{"compound": "clean GaN(0001)-2×2 with Ga adatoms, strained by +3.0% in its plane", "system": "neutral Al atom on Ga's site, A = 1.11 nm² per surface cell", "method": "r²SCAN+rVV10", "mean length of the Al atom's bonds to the host (in an adatom's place) [Å]": 2.45, "mean length of the Al atom's bonds to the host (in the top atomic layer (a site that bears an adatom)) [Å]": 2.07, "mean length of the Al atom's bonds to the host (in the top atomic layer (a threefold site)) [Å]": 1.87, "mean Al–host bond length with Al two atomic layers below the topmost layer [Å]": 1.91, "mean length of the Al atom's bonds to the host (in the fifth atomic layer) [Å]": 1.92}
{"compound": "clean InP(001)-2×4 with mixed dimers", "system": "neutral Al atom on In's site, 2.77 nm² cell", "method": "r²SCAN+rVV10", "average aluminum–host bond length in the first atomic layer of the surface [Å]": 2.58, "mean length of the Al atom's bonds to the host (in the second atomic layer (a fourfold site next to one cation)) [Å]": 2.52, "mean length of the Al atom's bonds to the host (in the second atomic layer (a fourfold site next to two cations)) [Å]": 2.57, "mean length of the Al atom's bonds to the host (in the second atomic layer (a threefold site next to one cation)) [Å]": 2.48, "mean length of the Al atom's bonds to the host (in the fourth atomic layer) [Å]": 2.38, "average Al–host bond length for Al in the sixth atomic layer [Å]": 2.39}
{"compound": "H-covered Ge(110)", "system": "neutral Al atom on Ge's site, 1.36 nm² cell", "method": "r²SCAN+rVV10", "average aluminum–host bond length in the first atomic layer of the surface [Å]": 2.49, "mean Al–host bond distance with Al in the 2nd atomic layer [Å]": 2.46, "mean Al–host bond length with Al two atomic layers below the topmost layer [Å]": 2.45, "mean length of the Al atom's bonds to the host (in the fourth atomic layer) [Å]": 2.45, "average Al–host bond length for Al in the sixth atomic layer [Å]": 2.44, "mean length of the Al atom's bonds to the host (in the top atomic layer, without that site's H) [Å]": 2.42}